Simulation summary

PET-OMAD-S (machine-learned potential) run on Au3CdPb (No. 156) finished: average volume per atom = 21.5 Å^3/atom